Computed values

Calculations on a proton bound to O at the head-to-tail 90° domain wall on (011) in polar orthorhombic (Pca21) HfO2 (a twin that exchanges b and c, by the operation (a,c,b), charge +1, defect at (0.25, 0.75, 0.75) of the non-polar parent's cell, 3-fold O site, one defect per 74 Å² of wall) with r²SCAN+rVV10 (remark: not checked against measurements; the periodic cell distorts the wall's potential step; the wall slides freely from some places; the wall is held partway through a step, so it depends on the defects' spacing; uncorrected for its images' field, which can attract the wall) yield a binding energy to the wall (positive if they attract) of 0.294 eV.